Calculated properties

- orthorhombic Nb8Al [Fmmm], neutral aluminum monovacancy, 36 atoms per supercell: HSE12s density of states within about 0.4 eV of the Fermi energy 0.936 states/eV per atom
- triclinic In4Ga2N5As [P1]: LDA density of states within about 0.4 eV of the Fermi energy 0.080 states/eV per atom
- monoclinic PdNi3N [Cm], neutral nitrogen monovacancy (4-fold site), 30 atoms per supercell: HSE06 (remark: doubtful: the average over energy may be far from the value at the Fermi level itself, and can even change the other way) density of states within about 0.4 eV of the Fermi energy 0.497 states/eV per atom
- tetragonal LaRuSn3 [I4mm], zinc at the tin position (6-fold site), site fraction 1/15: r²SCAN density of states within about 0.4 eV of the Fermi energy 0.468 states/eV per atom
- Ba3Ru2NiO9 [P-3m1]: r²SCAN (remark: not the ground state) density of states within about 0.4 eV of the Fermi energy 0.077 states/eV per atom, spin polarisation in the vicinity of the Fermi level 19.89 %, largest atomic spin magnetic moment 1.984 μB
- Ta4Mo3 [I4/mmm], neutral Mo vacancy (site 2 of 2), 35-atom cell: HSE06 density of states within about 0.4 eV of the Fermi energy 0.771 states/eV per atom
- A15 Ta3Au, arsenic at the gold position, site fraction 1/8: LDA density of states within about 0.4 eV of the Fermi energy 0.995 states/eV per atom
- tetragonal Sc2Ti2Sn2O [I4/mmm], neutral nitrogen interstitial, 35 atoms per supercell: BEEF-vdW density of states within about 0.4 eV of the Fermi energy 0.784 states/eV per atom
- nine-layer rhombohedral barium ruthenate, sulfur at the oxygen position (site 2 of 2), site fraction 1/18: r2SCAN+D3(BJ)-ATM density of states within about 0.4 eV of the Fermi energy 0.591 states/eV per atom
- hexagonal Ta4ZnGaC2 [P-6m2], tin at the gallium position, site fraction 1/4: r²SCAN density of states within about 0.4 eV of the Fermi energy 0.370 states/eV per atom
- hexagonal Sc2ZrS3 [P63/mmc], molybdenum at the zirconium position, site fraction 1/6: PBEsol density of states within about 0.4 eV of the Fermi energy 0.496 states/eV per atom
- monoclinic CoVS3 [P21/m], neutral vanadium antisite on the cobalt site, 30 atoms per supercell: LDA density of states within about 0.4 eV of the Fermi energy 0.676 states/eV per atom, spin polarisation in the vicinity of the Fermi level 7.30 %, total spin magnetic moment of the cell 1.87 μB, largest atomic spin magnetic moment 1.212 μB
- tetragonal Sc2Rh5B2Ge [P4/mbm], arsenic at the germanium position, site fraction 1/4: optB88-vdW density of states within about 0.4 eV of the Fermi energy 0.279 states/eV per atom
- orthorhombic ZrTaNb4W2S16 [Amm2]: r2SCAN+D3(BJ) density of states within about 0.4 eV of the Fermi energy 0.459 states/eV per atom, enthalpy of mixing ΔH_mix from the Pmm2 end members TaNb2WS8 and ZrNb2WS8 0.177 meV atom⁻¹
- orthorhombic iron dinitride (FeN2) [Pnnm], phosphorus at the nitrogen position, site fraction 1/16: PBEsol density of states within about 0.4 eV of the Fermi energy 0.684 states/eV per atom, spin polarisation in the vicinity of the Fermi level -7.43 %, total spin magnetic moment of the cell 0.602 μB, largest atomic spin magnetic moment 0.147 μB
- cubic Nb3Mo13 [Pm-3m]: PBEsol (remark: doubtful) density of states within about 0.4 eV of the Fermi energy 0.496 states/eV per atom